DFT results

With DFT-PBEsol, we obtain for Sn3PtS7Se in R3m, #160 (+0.5% [0001] uniaxial strain) a volume of 23.1 Å^3/atom.
With PET-OMat-S (machine-learned potential), we obtain for YSc7N8 in P2/m (-3% biaxial strain in the (001) plane) a volume of 11.4 Å^3/atom.